According to PET-OMAD, quasi-harmonic to first order (on a structure that the potential relaxed and DFT didn't), BaZr(BO3)2 (R-3) has an orientationally averaged coefficient of linear thermal expansion α at 300 K from a machine-learned interatomic potential of 10.0 ppm/°C, a Grüneisen parameter γ at 300 K (MLIP) of 1.06, an a-axis CTE at 300 K (MLIP) of -5.8 ppm/°C, an αb (300 K, MLIP) of -5.8 ppm/°C and a linear thermal expansion coefficient αc at 300 K calculated with a machine learning interatomic potential of 41.7 ppm/°C.
According to GGA-PBE, rubidium permanganate (RbMnO4) (I4_1/a) has a calculated minimum vertical gap between the valence and conduction bands of 2.03 eV.
At the HSE level, MgZnSi (F-43m) shows a cell volume per atom of 18.9 A^3/atom.
At the r²SCAN level, MgY2S2F4 (I4mm) shows an E_f of -3.38 eV/atom.
At the the Bethe-Salpeter equation (on r2SCAN's bands) level, WLaBaLiO6 (P1) shows a S1 exciton binding energy (BSE) of 1.084 eV, an energy offset ΔE of the lowest optically bright exciton from the lowest singlet state of 329 meV, an energy of the first non-dark singlet exciton relative to the lowest singlet of 0.000 meV, a total oscillator strength of the first bright excitonic transition of 0.10 per nm³, a lowest bright exciton oscillator strength for optimally polarised light of 0.3 per nm³ and an exciton singlet–triplet splitting of 288.4 meV.
At the vdW-DF-cx level, Ca3Bi2Br6 (R-3m) shows a density of 4.54 g/cm^3.
According to r²SCAN, Pd3GdSi2 (Imma) has an E_f of -0.82 eV/atom.
At the r²SCAN level, Ta2O3I4 (R3) shows a density of 5.09 g/cm^3, an E_compound − E_competing phases of 57 meV per atom and an E_coh of 4.96 eV/atom.
At the r²SCAN level, CsNaCdO2 (C2/c) shows a high-frequency dielectric constant ε∞ (r2SCAN) of 3.65.
At the r²SCAN level, Ta3As2Te2 (R3m) shows a density of 10.28 g/cm^3, an E_compound − E_competing phases of 33 meV per atom, an E_coh of 5.39 eV/atom and a total DOS at the Fermi energy of 0.42 per eV per atom.
According to r²SCAN, NbCsTeO6 (Ima2) has a cell volume per atom of 15.4 A^3/atom.
According to r²SCAN, Na2PO3 (C2/m) has an E_f of -2.28 eV/atom.